DFT results

Compound  Space group  System  Method  Result
ordered Hf0.5Zr0.5GeO4  Cm  -  PBE  mean distance from the Zr site to its 6 nearest neighbours 2.100 Å
ordered Hf0.5Ti0.5O2  P21/m  biaxially strained by -1.2% in the (010) plane  PBE  volume 11.7 Å³ per atom